DFT results

Compound & Symmetry & Theory & Computed VBM–CBM gap [eV] \\
\hline
Co3AgPd2Sb6 & R-3 & optB86b-vdW & 0.00 \\
KLi2Sb & Pmmn & GW (G₀W₀@r²SCAN) & 1.92 \\
AgC2Nb4Sn & P-6m2 & HSE06 & 0.00 \\
PbCdOCl2 & P21/c & r²SCAN+rVV10 & 3.66 \\